DFT results

We ran LDA + Kubo-Greenwood on PBEsol geometries on random substitution of iridium by rhodium in cubic Ir (Fm-3m) (N_defects/N_sites = 5.8/100, static ions, directional average) (remark: the extrapolation to zero broadening is over 20% unsure; spin-orbit coupling, which is left out, would probably raise it) and found that its ρ_res is 0.90 μΩ cm and its ratio of residual resistivity ρ0 to defect content is 0.16 μΩ cm per % of sites.